Computed values

Sn$_{2}$GeSi$_{3}$N$_{8}$ (Cc, no. 9) by revPBE0 -> computed VBM–CBM gap 4.21 eV
Au4Ag4Sn (I4/mmm) by hybrid DFT (HSE06) (remark: doubtful) -> mean density of states in a window of roughly ±0.2 eV centred on E$_{F}$ 0.195 states/eV per atom
RbKCd$_{2}$As$_{2}$ (P$\bar{3}$m1, no. 164) by mBEEF (remark: doubtful: it includes the strain energy of another functional's geometry) -> formation energy -0.51 eV/atom
CdZn$_{2}$S$_{2}$Se(10$\bar{1}$0) surface (P6$_{3}$mc, no. 186), slab thickness = 6.8 Å by DFT (r2SCAN) -> γ$_{surf}$ 0.38 J/m^2
LaOH (F-43m), neutral Li interstitial, 24-atom cell by AM05 -> largest local spin magnetic moment μ$_{spin}$ 0.061 μB
YC3O6H3 (R3m) by r2SCAN+D3(BJ) -> computed largest E$_{g}$ near the Fermi energy 4.544 eV, computed HOMO-LUMO energy gap ΔE$_{HL}$ 4.544 eV
Cs$_{2}$BaCd$_{2}$S$_{4}$ (C2/m, no. 12) by PET-OMat-S (machine-learned potential) -> polycrystalline shear modulus in the Voigt-Reuss-Hill approximation 10.27 GPa, E$_{Hill}$ 26.12 GPa, highest zone-center phonon frequency of the computed cell 271.5 1/cm, VRH Poisson's ratio 0.272, isotropic aggregate V$_{P}$ 2.807 km/s, polycrystalline transverse sound velocity 1.571 km/s
Mg$_{2}$Sc$_{2}$Au$_{3}$Zn (P$\bar{4}$m2, no. 115), indium on the magnesium site, substitution level 1/8 by SevenNet-l3i5 (machine-learned potential) -> substitutional energy 0.26 eV
Mg$_{6}$GaAl (P4/mmm, no. 123), neutral gallium-on-aluminum antisite, 64-site supercell by BEEF-vdW (remark: doubtful) -> mean density of states in a window of roughly ±0.4 eV centred on E$_{F}$ 0.376 states/eV per atom
CaBi$_{2}$S$_{4}$ (R$\bar{3}$m, no. 166) by PBEsol+D3(BJ) (remark: doubtful: it includes the strain energy of another functional's geometry) -> formation energy -1.00 eV/atom
NbSnS3Se (Ima2) by DFT (r2SCAN) -> mean atomic volume 24.4 Å³ per atom
Sc$_{7}$BCl$_{12}$ (R$\bar{3}$, no. 148) by DFT-PBEsol -> mean density of states in a window of roughly ±0.4 eV centred on E$_{F}$ 0.432 states/eV per atom